Crystal  Case  Theory  Shortest bond from adsorbate N to surface W [Å]
ZrCp(NMe2)3 adsorbed on bare W(110)  coverage 0.88 per nm², intact  vdW-DF2  2.38